With r2SCAN, we obtain for YPt2B2C in I4/mmm a shear modulus of 89.3 GPa, a Young's modulus of 236 GPa, a Poisson ratio of 0.32, a density of 11 g/cm³, a hydrostatic bulk modulus of 216 GPa and a universal anisotropy index of 0.82.

Calculations on YCoGe in Pnma with r2SCAN yield an elastic constant (C11) of 183 GPa, an elastic constant (C12) of 36.5 GPa, an elastic constant (C13) of 57.4 GPa, an elastic constant (C22) of 204 GPa, an elastic constant (C23) of 70.9 GPa and an elastic constant (C33) of 132 GPa.

Calculations on TlSrFe2Br8 in P1 with r2SCAN+U+rVV10 yield an electron density of states mass of 14 m_e, an effective density of conduction states at 300 K of 1.3e+21 per cm³, a distance to the next conduction band of its spin of 0.01 eV, a distance to the conduction bottom of the other spin of 1.94 eV, a hole mass of 13 m_e and a hole density of states mass of 9.1 m_e.

With r2SCAN, we obtain for LaScCo4B4 in P4/mmm a bulk modulus of 168 GPa.

With r2SCAN, we obtain for ZrCuSn in Pnma an absorption of a small sphere in water (400 to 700 nm) of 13 μm²/μm³ and an absorption of a small sphere in water (700 to 1350 nm) of 5.6 μm²/μm³.

Calculations on Y3Pd2Ga3Ge in P-62m with r2SCAN yield an energy of formation of -0.8 eV per atom.

With r2SCAN, we obtain for Cs2Te4O9 in I-42d an energy above hull of 0.0 meV/atom, a cohesive energy of 3.73 eV/atom, a density of 5.08 g/cm³ and a formation energy with spin-orbit coupling of -1.312 eV/atom.

Calculations on TlCrH2Cl8 in P-1 with r2SCAN+U+rVV10 yield a distance to the next valence band of its spin of 0.00 eV.

Calculations on Li2Sr3 in P4_2/mnm with r2SCAN yield a mean interband ε2 from 800 to 2500 nm of 26.

Calculations on TlIn3S5 in C2/m with r2SCAN yield a bulk over shear modulus of 2.26, a longitudinal sound speed of 3.34 km/s, a transverse sound speed of 1.77 km/s, a mean sound speed of 1.97 km/s, a Debye temperature of 203 K and a minimum lattice thermal conductivity of 0.46 W/(m K).

Calculations on LaAg4Ga2 in Cmmm with r2SCAN yield an interband ε2 (0.5 eV) of 89, an interband ε2 (0.75 eV) of 48, an interband ε2 (1 eV) of 26, an interband ε2 (1.25 eV) of 20, an interband ε2 (1.5 eV) of 19 and an interband ε2 (2 eV) of 16.

With r2SCAN, we obtain for Sc6AlTe2 in P-62m an absorption of a small sphere in water (400 to 700 nm) of 21 μm²/μm³ and an absorption of a small sphere in water (700 to 1350 nm) of 6.0 μm²/μm³.

Calculations on Cs3Ag2ScF9 in P-3m1 with r2SCAN yield an electrons per atom (filled shells, F 2p) of 5.7 and a band centre from the Fermi level (filled shells, F 2p) of -3.82 eV.

Calculations on C22H12Cl2 in P2_1/c with r2SCAN+rVV10 yield a distance to the next valence band of 0.00 eV.

Calculations on Ra2AsCl in R-3m with r2SCAN+rVV10 yield a theoretical least direct gap with spin-orbit coupling of 1.26 eV.

Calculations on Ra2NiN2 in I4/mmm with r2SCAN yield a field gradient Vzz (Ra) of 27.5 ×10²¹ V/m², a field gradient's asymmetry (Ra) of 0.07, a field gradient Vzz (Ni) of -2.89 ×10²¹ V/m², a field gradient's asymmetry (Ni) of 0.01, a quadrupole coupling size (Ni) of 11.3 MHz and a highest NQR line (Ni) of 5.65 MHz.